Computed values

We ran a learned potential, in random cells that it relaxed and DFT didn't on Cd2In3Sn3O12 in R3 (pair: In Sn) and found that its MLIP ordering energy (MLIP-relaxed cells, no DFT relaxation) is 14 meV per atom.